In experiments on CoSe (P63/mmc), a = 3.61, c = 5.28 Å (NiAs type, composition may deviate from nominal) and the density is 7.65 g/cm³ (hexagonal, 298 K). With GGA-PBEsol, we obtain for CoSe (#194) a lattice constant a of 3.549 angstrom, a length of lattice vector c of 5.103 angstrom, a density of 8.227 g/cc, an average nearest-neighbor distance ⟨dNN⟩ of 2.414 angstrom, a shortest bond length from Co to its first coordination sphere of 2.414 angstrom and a longest center-to-vertex distance in the Co coordination polyhedron of 2.551 angstrom.
Calculations on Al₅BN₆ (#146) with GGA-PBEsol yield a lattice constant a of 5.244 angstrom, a length of lattice vector c of 14.52 angstrom, a density of 3.310 g/cc, an average nearest-neighbor distance ⟨dNN⟩ of 1.760 angstrom, a shortest bond length from B to its first coordination sphere of 1.642 angstrom and a longest center-to-vertex distance in the B coordination polyhedron of 1.649 angstrom.
With GGA-PBEsol, we obtain for CoMgGeO₄ (#74) (-0.5% biaxial strain in the (010) plane) a lattice constant a of 5.841 angstrom, a b of 5.907 angstrom, a length of lattice vector c of 8.293 angstrom, a density of 5.104 g/cc, an average nearest-neighbor distance ⟨dNN⟩ of 1.925 angstrom and a shortest bond length from O to its first coordination sphere of 1.862 angstrom.
With PBE+U, we obtain for PbCo₂Sb₃O₈ (#40) a lattice constant a of 6.098 angstrom, a b of 12.22 angstrom and a length of lattice vector c of 12.09 angstrom.
In experiments on unstrained NaSbO3 (R-3), the density is 4.8 g/cm³ (powder, commercial grade, about 95% pure). In experiments on unstrained NaSbO3 (brizziite, R-3), a = 5.301, c = 15.932 Å. Calculations on ilmenite NaSbO₃ (-0.5% biaxial strain in the (0001) plane) with GGA-PBEsol yield a lattice constant a of 5.308 angstrom, a length of lattice vector c of 16.07 angstrom, a density of 4.897 g/cc, an average nearest-neighbor distance ⟨dNN⟩ of 2.058 angstrom, a shortest bond length from Sb to its first coordination sphere of 1.995 angstrom and a longest center-to-vertex distance in the Sb coordination polyhedron of 2.025 angstrom.
As measured, unstrained NiF2 (P42/mnm) has a density of 4.7 g/cm³ (298 K). As measured, unstrained NiF2 (rutile, P42/mnm) has a = 4.65, c = 3.08 Å. Calculations on rutile NiF2 (P42/mnm) (+0.8% uniaxial strain along [110]) with GGA-PBEsol yield a lattice constant a of 4.657 angstrom, a length of lattice vector c of 3.031 angstrom, a density of 4.885 g/cc, an average nearest-neighbor distance ⟨dNN⟩ of 1.991 angstrom, a shortest bond length from Ni to its first coordination sphere of 1.985 angstrom and a longest center-to-vertex distance in the Ni coordination polyhedron of 2.001 angstrom.
With GGA-PBE, we obtain for CrZr₅Sb₉ (#85) a lattice constant a of 9.064 angstrom and a length of lattice vector c of 8.696 angstrom.
Calculations on HfSnSe4 (P4/mmm) (at 2 GPa) with r²SCAN yield a lattice constant a of 4.597 angstrom, a length of lattice vector c of 6.814 angstrom, a density of 7.071 g/cc, an average nearest-neighbor distance ⟨dNN⟩ of 2.807 angstrom, a shortest bond length from Sn to its first coordination sphere of 2.948 angstrom and a longest center-to-vertex distance in the Sn coordination polyhedron of 2.948 angstrom.
With r²SCAN, we obtain for MoZrK₂S₆ (#123) (at 6 GPa) a lattice constant a of 4.794 angstrom, a length of lattice vector c of 9.531 angstrom, a density of 3.469 g/cc and an average nearest-neighbor distance ⟨dNN⟩ of 2.559 angstrom.
Calculations on ZnMgSe₂ (#156) (-1.6% biaxial strain in the (0001) plane) with GGA-PBEsol yield a lattice constant a of 4.016 angstrom, a length of lattice vector c of 6.789 angstrom, a density of 4.337 g/cc, an average nearest-neighbor distance ⟨dNN⟩ of 2.459 angstrom, a shortest bond length from Mg to its first coordination sphere of 2.512 angstrom and a longest center-to-vertex distance in the Mg coordination polyhedron of 2.576 angstrom.
With r²SCAN, we obtain for VMgAsO₆ (#8) a lattice constant a of 9.514 angstrom, a b of 3.596 angstrom, a length of lattice vector c of 6.580 angstrom, a density of 3.735 g/cc, an average nearest-neighbor distance ⟨dNN⟩ of 1.733 angstrom and a β (conventional cell) of 103.6 deg.
Experiment gives unstrained HfSrO3 (perovskite) a density of 7.74 g/cm³ (from unit-cell volume). Calculations on HfSrO₃ (#63) (+1% uniaxial strain along [100]) with GGA-PBE yield a lattice constant a of 8.260 angstrom, a b of 8.249 angstrom, a length of lattice vector c of 8.212 angstrom, a density of 7.457 g/cc, an average nearest-neighbor distance ⟨dNN⟩ of 2.198 angstrom and a shortest bond length from O to its first coordination sphere of 2.081 angstrom.